Computed values

| formula | symmetry | case | method | result |
|---|---|---|---|---|
| RuCoSi | P-62m, #189 | - | GGA-PBEsol | formation enthalpy -0.32 eV per atom |
| (001)-oriented C54 TiGe2 surface | - | 13.2 Å thick | GGA-PBEsol | work function φ 4.17 eV |
| GeSi3 | Pmn21 | (110) surface, 10.4 Å film, hydrogen-capped | r2SCAN meta-GGA | IP 5.09 eV |
| Mg2Sn | - | (111)-oriented film, with a thickness of about 12 Å | GGA-PBE | lattice parameter a 4.810 angstrom; average distance from each atom to its closest neighbor 2.890 angstrom; thickness between the outermost atoms 9.264 angstrom |